hexagonal Zn<sub>2</sub>InScO<sub>5</sub> in P6<sub>3</sub>/mmc was studied in SevenNet-l3i5 (machine-learned potential) (remark: without LO-TO splitting), where its top zone-centre optical mode equals 606 cm⁻¹.
Sc3In3AlN7 in Cm was studied in mBJ, where its directionally averaged hole effective mass (harmonic mean) equals 0.835 m₀.
Within DFT-LDA, orthorhombic InAlN<sub>2</sub> in Pna2<sub>1</sub> (+1% uniaxial strain along [010]) is found to have a directionally averaged hole effective mass (harmonic mean) of 0.517 m₀.
Within DFT-LDA, triclinic K<sub>2</sub>Li<sub>8</sub>TaNbO<sub>10</sub> in P1 (+0.8% biaxial strain in the (010) plane) is found to have a volume of 10.4 Å³ per atom.